## cubic Li3TlTiS4 [P-43m], self-trapped electron
r2SCAN+rVV10 results
trapping energy: 0.10 eV
level below conduction band: 0.45 eV
distortion energy: 0.35 eV

## rhombohedral barium hexafluorogermanate (BaGeF6) [R-3], (10-10) slab, outermost layer F, subsurface F and F, from the bulk band edges
r²SCAN results
ionization potential: 9.7 eV

## LiSbF6 [R-3], F vacancy
DD-RSH-CAM results
transition level above valence band (+1/0): 8.27 eV
transition level below conduction band (+1/0): 4.37 eV
transition level above valence band (0/-1): 9.43 eV
transition level below conduction band (0/-1): 3.20 eV

## bixbyite scandia, diffusion of interstitial aluminum, 3+ charge state
HSE06 results
migration barrier (in all three dimensions): 1.76 eV